According to PET-OMAD-S (machine-learned potential), Cd6S3SeTe2 in P3m1, #156 has a formation enthalpy of -0.50 eV per atom. At the DFT-PBEsol level, CaBGeC in P4/nmm, #129 shows a formation enthalpy of 0.24 eV per atom. At the DFT (LDA) level, the zirconium rhodium aluminum antimonide Zr2Rh4AlSb in R-3m, #166 (remark: doubtful: it includes the strain energy of another functional's geometry) shows a formation enthalpy of -0.84 eV per atom. At the PET-OMat-S+D3(BJ) (machine-learned potential) level, CdHgSSe in R3m shows a formation enthalpy of -0.39 eV per atom. According to MACE-MPA-0 (machine-learned potential), PrB6 in Pm-3m (remark: not the ground state) has a formation enthalpy of -0.50 eV per atom. According to DFT-PBE, the Cu-Ti-Pd compound Cu2TiPd in P4/mmm, #123 (remark: doubtful: it includes the strain energy of another functional's geometry) has a formation enthalpy of -0.10 eV per atom. According to DFT-PBEsol, ScYAl2O6 in Fm-3m has a formation enthalpy of -3.16 eV per atom. According to rSCAN, Ta2CrMoP4 in P3m1 (remark: doubtful: it includes the strain energy of another functional's geometry) has a formation enthalpy of -0.75 eV per atom.